DFT results

With rev-vdW-DF2, we obtain for the band of the Si-O stretch of O bonded to Hf and Si (mixed with the Hf-O stretch of O bonded to Hf and Si; one mode per cell) at the reacting site before the step O-HfCl3* + tBuOH → O-HfCl2(OtBu)* + HCl (earlier: HfCl4 binds at O-H and loses Cl as HCl) on low-cristobalite SiO2(101) (single-silanol coverage: 4.9 nm⁻²) (in-plane cell area of 1.6 nm²) a mean length of the stretching bonds of 1.631 Å.
Calculations on the band of the antisymmetric Si-N stretch of NH bonded to two Si (mixed with the bend of CH bonded to two C and Ru; one mode per cell) at the reacting site after the step Ru(chd)(CO)3 → Ru(chd)(CO)2* + CO (chd = 1,3-cyclohexadiene) on β-Si3N4(0001) with 6.0 NH2 and 6.0 NH per nm² (1.5 nm² cell) with GGA-PBEsol (remark: the product may have lower forms) yield a mean length of the stretching bonds of 1.716 Å.